Simulation summary

gaseous GeClBr2, name: dibromochlorogermyl radical by binary-encounter-Bethe (BEB) theory on G0W0 levels//ωB97X-D3(BJ) (remark: not checked against measurements) -> kiz (Maxwellian, Te = 2 eV) 4.4e-16 m³/s, kiz (Maxwellian, Te = 3 eV) 3.8e-15 m³/s, kiz (Maxwellian, Te = 5 eV) 2.5e-14 m³/s, kiz (Maxwellian, Te = 10 eV) 1.2e-13 m³/s
amorphous InGaZnO_x (In/Ga/Zn molar ratio 2/3/1), Zn atom (bonded to 5 O; 2.84 Å from the defect) at an O vacancy holding two H (charge +2; as one H on metal and a hydroxyl; the missing O was bonded to 1 In, 2 Ga and 1 Zn; nearest metals Ga at 1.8 Å, Ga at 2.3 Å, In at 2.4 Å, Zn at 2.8 Å and Ga at 3.4 Å) by r2SCAN (remark: not checked against measurements; a learned potential made the glass; without the cell's charged background, about 0.2 eV higher per unit of positive charge; with the core hole its sign may differ) -> initial-state chemical shift of the Zn 1s binding energy from its mean in the defect-free film -0.02 eV, ΔEB(Zn 1s, initial state) with respect to the same site in the defect-free cell 0.50 eV
tantalum mononitride (TaN) (space group P-6m2, no. 187), P_i migration, stable site: P in place of N, N pushed out, slowest path, the [001] direction by RPBE + harmonic transition-state theory on rescaled r²SCAN geometries and vibrations (remark: not checked against measurements; the small cell strains the interstitial, raising its energy; the small cell strains the saddle, raising its energy; a lower path may have been missed; most of the impurity would be trapped at vacancies, so a measured diffusivity would be lower) -> log10 diffusivity (m²/s, T = 100 °C) -80.0, log10 diffusivity (m²/s, T = 400 °C) -47.1, log10 diffusivity (m²/s, T = 800 °C) -31.8, activation energy for diffusion from the Arrhenius slope at 400 °C 5.47 eV, log₁₀ of the diffusivity prefactor in m²/s at 400 °C -6.1
gas-phase protolysis Cu(hfac)(cod) + CH3OH → Cu(CH3O)(cod) + Hhfac, Hhfac: hexafluoroacetylacetone (enol), cod: 1,5-cyclooctadiene, hfac: hexafluoroacetylacetonate by collision-limit rate theory on PBE0-D3(BJ)//ωB97X-D3(BJ) (remark: the same calculation in ωB97M-V missed its lab check on rates; no saddle was found, and the real rate may be far lower) -> upper bound on log10(k∞/cm³ molecule⁻¹ s⁻¹) at 100 °C -28.3, upper bound on log10(k∞/cm³ molecule⁻¹ s⁻¹) at 200 °C -23.9, upper bound on log10(k∞/cm³ molecule⁻¹ s⁻¹) at 300 °C -21.1, upper bound on log10(k∞/cm³ molecule⁻¹ s⁻¹) at 400 °C -19.1